| compound | symmetry | case | functional | remark | result | measured |
|---|---|---|---|---|---|---|
| Lu₂Ga₂AlN₅ | I4mm | - | MACE-MPA-0 (machine-learned potential) | without LO-TO splitting | maximum zone-center phonon frequency (no LO-TO splitting) 802 cm⁻¹ | - |
| La₄PdNiO₈ | C2/m | under 1.5 GPa pressure | PBE | not the ground state | magnetic moment per atom 0.1 μ_B/atom | - |
| Ti₃Zn | Pm3̄m | - | PBE | - | incompressibility 110 GPa | - |
| wurtzite magnesium selenide | - | - | MACE-MPA-0 (machine-learned potential) | - | Voigt–Reuss–Hill shear modulus 17.83 GPa; Hill-averaged Young's modulus 47.59 GPa; stiffness matrix element C11 73.46 GPa; stiffness matrix element C12 39.40 GPa; stiffness matrix element C13 32.82 GPa; stiffness matrix element C33 74.45 GPa | - |
| PbLaFe₂O₆ | R32 | - | PBEsol | - | electronic DOS in a window of about ±0.2 eV centered on the Fermi energy 0.357 states/eV per atom; spin polarization near the Fermi level -51.56 %; largest single-site spin moment (m_max) 2.523 Bohr magnetons | - |
| SnCdHgSe₃ | P3m1 | - | r²SCAN+SOC | - | theoretical VBM–CBM gap 0.5 eV | - |
| Cd₃Zn₃STe₅ | Cm | -0.5% biaxial strain parallel to (001) | PBEsol | - | cell volume per atom 29 Å^3/atom | - |
| Ni (nickel) | - | +1.5% biaxial strain in (111), no Poisson relaxation | PBEsol | - | mean distance to the closest neighbouring atom 2.460 angstrom; minimum distance from Ni to its nearest neighbors 2.460 angstrom; longest center-to-vertex distance in the Ni coordination polyhedron 2.484 angstrom | - |
| VMoS₄ | - | two-dimensional (2D) nanosheet | optB86b-vdW | - | electronic DOS in a window of about ±0.2 eV centered on the Fermi energy 0.542 states/eV per atom | - |
| α-AlF3 | R-3c | +2% biaxial strain in the (0001) plane | PBE | - | theoretical VBM–CBM gap 7.3 eV | unstrained AlF3 (R-3c): band gap 11.0 eV (approximate value) |
| CsTlF₃ | Pm3̄m | - | PBE+D3(BJ) | - | electronic DOS in a window of about ±0.2 eV centered on the Fermi energy 0.194 states/eV per atom | - |
| P₂S₅ (phosphorus pentasulfide) | Fdd2 | - | HSE06@PBE | - | theoretical VBM–CBM gap 2.5 eV | - |